| Compound | System | Method | Remark | Result |
|---|---|---|---|---|
| CF4* on Mo(110) | - | rev-vdW-DF2 | this method missed its lab check | adsorption energy E_ads (negative = bound) -0.14 eV; reaction energy to form it from the gases HF, CH4 and H2 2.37 eV |
| SiH4 on AlN(10-10) with each top-layer Al capped by one F and each top-layer N by one H | coverage 1.08 per nm², intact | HSE06-D3//r2SCAN+rVV10 | not checked against measurements | adsorption energy (negative if bound) -0.35 eV |
| EtSH adsorbed on dried amorphous SiO2, with strained, exposed Si and 1.4 free OH per nm² | coverage 0.69 per nm², intact | r2SCAN+rVV10 | this method missed its lab check; one small patch, and a learned potential made the glass; the surface is metastable, as it has a lower form; at best metastable, as a reacted form is lower in r2SCAN+rVV10 | adsorption energy (negative if bound) -1.02 eV |
| HCl adsorbed on Si-terminated CoSi2(111) | - | optB88-vdW//rev-vdW-DF2 | the same calculation in rev-vdW-DF2 missed its lab check | adsorption energy E_ads (negative = bound) -0.25 eV |